According to DFT (LDA), NiAs-type barium monoxide in No. 194 has a lowest optical phonon at the zone centre (negative if imaginary) of 88.07 cm⁻¹.
At the PET-OMAD-S (machine-learned potential) level, Mg2SnSiN4 in No. 82 shows a lowest optical phonon at the zone centre (negative if imaginary) of 217.9 cm⁻¹.
According to DFT-r2SCAN, NiCd in No. 62 has a lowest optical phonon at the zone centre (negative if imaginary) of 57.20 cm⁻¹.
At the DFT-PBEsol level, Sc2Cu3Zn in No. 164 shows a lowest optical phonon at the zone centre (negative if imaginary) of 74.94 cm⁻¹.
According to PET-MAD-S 1.6 (machine-learned potential), SrGaSi in No. 109 has a lowest optical phonon at the zone centre (negative if imaginary) of 58.16 cm⁻¹.
According to PET-OMAD-S (machine-learned potential), Rb2Li2SeTe in No. 99 (lattice parameters set to K2Li2SeTe values) has a lowest optical phonon at the zone centre (negative if imaginary) of 66.69 cm⁻¹.
At the DFT-HSE06 level, CaCoPtO6 in No. 149 (remark: doubtful: the run may have ended in a false, metastable or unconverged electronic or spin state) shows a lowest optical phonon at the zone centre (negative if imaginary) of -1502 cm⁻¹.
Experiment gives SrAl2O4 (P21) at ambient pressure a refractive index of 1.649 (at 589 nm, least principal value). According to DFT-PBEsol, strontium aluminate in No. 62 (at a pressure of 5 GPa) has a lowest optical phonon at the zone centre (negative if imaginary) of 108.2 cm⁻¹, a mean electronic relative permittivity of 3.679 and a long-wavelength refractive index (mean over directions) of 1.918.
According to DFT-PBEsol, InGa2P2Sb in No. 44 ([010] axis strained uniaxially by -2.25%) has a lowest optical phonon at the zone centre (negative if imaginary) of 38.64 cm⁻¹.
At the DFT-PBEsol level, GeTiO3 in No. 148 shows a lowest optical phonon at the zone centre (negative if imaginary) of 99.35 cm⁻¹, a mean lattice thermal conductivity at 300 K of 9.680 W/(m K), a lattice thermal conductivity across the c axis at 300 K of 14.17 W/(m K) and a mean lattice thermal conductivity at 300 K with a single isotope of each element of 9.774 W/(m K).
According to DFT-PBEsol, MgZnSi in No. 216 has a lowest optical phonon at the zone centre (negative if imaginary) of 244.7 cm⁻¹, an electron-phonon coupling constant λ of 0.241 and an electrons' mean free path at 300 K of 15.92 nm.
At the DFT-PBEsol level, Sc2S2Te in Immm shows a lowest optical phonon at the zone centre (negative if imaginary) of 48.92 cm⁻¹.
According to MACE-MPA-0 (machine-learned potential), PtAu3 in No. 123 has a lowest optical phonon at the zone centre (negative if imaginary) of 53.51 cm⁻¹.
According to MACE-MPA-0 (machine-learned potential), TiTaZn4 in No. 123 has a lowest optical phonon at the zone centre (negative if imaginary) of 80.70 cm⁻¹.
At the SevenNet-l3i5 (machine-learned potential) level, GdTeSe2O in No. 129 (lattice parameters set to LaTeSe2O values) shows a lowest optical phonon at the zone centre (negative if imaginary) of 21.83 cm⁻¹.
At the DFT-r2SCAN level, Mg3Zn4O7 in No. 160 ((0001)-plane biaxial strain: +1%) shows a lowest optical phonon at the zone centre (negative if imaginary) of 49.03 cm⁻¹, a mean electronic relative permittivity of 3.634 and a long-wavelength refractive index (mean over directions) of 1.906.
At the DFT-r2SCAN level, Mg2HgZn2S5 in No. 160 (lattice parameters set to Mg2HgZn2Se5 values) shows a lowest optical phonon at the zone centre (negative if imaginary) of 29.72 cm⁻¹.
According to r2SCAN+D3(BJ), H5NBr2 in No. 44 (lattice parameters set to H5NCl2 values) has a lowest optical phonon at the zone centre (negative if imaginary) of 70.71 cm⁻¹.
According to DFT-r2SCAN, CuAl4 in No. 166 has a lowest optical phonon at the zone centre (negative if imaginary) of 97.28 cm⁻¹.
According to PET-OMat-S+D3(BJ) (machine-learned potential), ZrIrSb in F-43m has a lowest optical phonon at the zone centre (negative if imaginary) of 173.2 cm⁻¹.
At the DFT-HSE06 level, TaAu in No. 123 (lattice parameters set to TaPt values) shows a lowest optical phonon at the zone centre (negative if imaginary) of 127.1 cm⁻¹.
According to DFT-PBEsol, PbBiVO5 in No. 2 (at a pressure of 7.5 GPa) has a lowest optical phonon at the zone centre (negative if imaginary) of 51.09 cm⁻¹, a mean electronic relative permittivity of 6.117 and a long-wavelength refractive index (mean over directions) of 2.473.
At the SevenNet-l3i5+D3(BJ) (machine-learned potential) level, Sb2SnSe5 in No. 1 ((001)-plane biaxial strain: -2.4%) shows a lowest optical phonon at the zone centre (negative if imaginary) of 25.70 cm⁻¹.
At the DFT-r2SCAN level, Rb4MgP2 in R-3m shows a lowest optical phonon at the zone centre (negative if imaginary) of 37.65 cm⁻¹.
At the DFT-PBEsol level, RbRhTe2 in No. 166 shows a lowest optical phonon at the zone centre (negative if imaginary) of 63.04 cm⁻¹.
According to SevenNet-0 (machine-learned potential), CuAl4GaO8 in R3m has a lowest optical phonon at the zone centre (negative if imaginary) of 121.5 cm⁻¹.
At the DFT-PBEsol level, W3Ir in No. 223 (lattice parameters set to Cr3Ir values) shows a lowest optical phonon at the zone centre (negative if imaginary) of 135.2 cm⁻¹.
At the HISS level, Zr3TaC in No. 221 shows a lowest optical phonon at the zone centre (negative if imaginary) of 99.89 cm⁻¹.
According to DFT-PBEsol, Ta2V3Mo in No. 166 has a lowest optical phonon at the zone centre (negative if imaginary) of 153.0 cm⁻¹, a resistivity from phonons at 300 K (in the basal plane) of 21.53 μΩ cm, a resistivity from phonons at 300 K (along c) of 16.31 μΩ cm, an electron-phonon coupling constant λ of 0.217 and an electrons' mean free path at 300 K of 11.25 nm.
According to DFT (LDA), MgCdZn2S4 in P-42m (+2% biaxial strain in the (001) plane, other dimensions held) has a lowest optical phonon at the zone centre (negative if imaginary) of 72.07 cm⁻¹.
According to DFT-r2SCAN, YScAl2N4 in No. 12 has a lowest optical phonon at the zone centre (negative if imaginary) of 183.8 cm⁻¹, a mean electronic relative permittivity of 7.150 and a long-wavelength refractive index (mean over directions) of 2.674.
According to DFT-PBEsol, TiNi2 in No. 227 has a lowest optical phonon at the zone centre (negative if imaginary) of -39.37 cm⁻¹.